First-principles data

r2SCAN ΔSCF gives the nitrogen–lithium complex (N_O–Li_Ga) in monoclinic gallium oxide (charge +3, on the O site with 3 Ga at 1.84 to 1.94 Å and the Ga site with 4 O at 1.84 to 1.87 Å, atom: Li with 4 O at 1.73 to 1.96 Å, 2 Ga at 2.35 to 2.57 Å and 1 N at 2.36 Å, part of the defect) (remark: such values missed their lab check, which had only other elements) a core-level Li 1s binding-energy shift (relative to Li on Ga's site at charge -2) of 2.49 eV, an initial-state part of the Li 1s shift (relative to Li on Ga's site at charge -2) of 2.85 eV and a final-state (screening) part of the Li 1s shift (relative to Li on Ga's site at charge -2) of -0.36 eV.